formula  symmetry  system  method  remark  result
intermetallic NbRuIr2  P4/mmm  -  DFT-PBEsol  -  near-Fermi-level density of states (DOS, window half-width ≈ 0.4 eV) 0.680 states/eV per atom
CsCl-type AlIr  -  -  TM  -  near-Fermi-level density of states (DOS, window half-width ≈ 0.4 eV) 0.348 states/eV per atom
Au3In4  I-43d  neutral In vacancy, 28-atom cell  vdW-DF-C09  doubtful  near-Fermi-level density of states (DOS, window half-width ≈ 0.4 eV) 0.323 states/eV per atom
Hf3PTe3  P2_1/m  substitutional Se on the Te site (4-fold site), 1 in 12  DFT-PBEsol  -  near-Fermi-level density of states (DOS, window half-width ≈ 0.4 eV) 0.364 states/eV per atom
W3TaS5Te3  Pm  neutral Te vacancy (site 1 of 3), 24-atom cell  r²SCAN+SOC  -  near-Fermi-level density of states (DOS, window half-width ≈ 0.4 eV) 0.362 states/eV per atom
BaLaRu2Ge2  P4mm  Ag substituting for Ru, 1 in 8  SOGGA  -  near-Fermi-level density of states (DOS, window half-width ≈ 0.4 eV) 0.702 states/eV per atom
zirconium molybdenum boride Zr2MoB6  P6/mmm  substitutional Hf on the Zr site, 1 in 12  DFT-PBEsol  -  near-Fermi-level density of states (DOS, window half-width ≈ 0.4 eV) 0.368 states/eV per atom
strontium manganese phosphide SrMnP  P4/nmm  substitutional Re on the Mn site, 1 in 8  DFT-r2SCAN  doubtful  near-Fermi-level density of states (DOS, window half-width ≈ 0.4 eV) 0.510 states/eV per atom; spin polarisation of the electronic states near the Fermi level -21.07 %; net spin magnetization integrated over the cell 15.8 Bohr magnetons; largest on-site spin moment 3.240 Bohr magnetons
Ge3Sb2SeTe5  P1  Al substituting for Ge (site 2 of 3), 1 in 9  DFT (LDA)  -  near-Fermi-level density of states (DOS, window half-width ≈ 0.4 eV) 0.284 states/eV per atom
MnPdAl2  P4/mmm  -  MGGAC  -  near-Fermi-level density of states (DOS, window half-width ≈ 0.4 eV) 0.338 states/eV per atom; spin polarisation of the electronic states near the Fermi level 3.26 %; largest on-site spin moment 3.364 Bohr magnetons
NiFe  R3m  Pt substituting for Ni (site 3 of 4), 6.25% Pt  r²SCAN+rVV10  -  near-Fermi-level density of states (DOS, window half-width ≈ 0.4 eV) 0.846 states/eV per atom; spin polarisation of the electronic states near the Fermi level -66.68 %; net spin magnetization integrated over the cell 56.14 Bohr magnetons; largest on-site spin moment 2.934 Bohr magnetons
intermetallic Sr2Pd4Zn3Al  P-4m2  neutral Zn vacancy (4-fold site), 30-atom cell  DFT-HSE06  -  near-Fermi-level density of states (DOS, window half-width ≈ 0.4 eV) 0.297 states/eV per atom